- Ba₃AgWO₆F (#4), (1 0 1) face: r2SCAN surface energy per unit area 0.6 J/m2
- Cu₃Nb₇O₁₉ (#4): r2SCAN+U mean atomic volume 12 Å³/atom
- AgNbO₃ (#148): r2SCAN volumetric mass density 6.12 g/cm³, E_hull (compound itself excluded from the hull) 11 meV/atom, cohesive energy Ec 5.65 eV per atom; vs expt.: AgNbO3 (phase not stated): density 6.8 g/cm³ (theoretical (X-ray) density)
- TlVO3 (Pbcm): r2SCAN+rVV10 volumetric mass density 6.24 g/cm³, E_hull (compound itself excluded from the hull) 4 meV/atom, cohesive energy Ec 5.27 eV per atom; vs expt.: density 6.09 g/cm³ (290 K)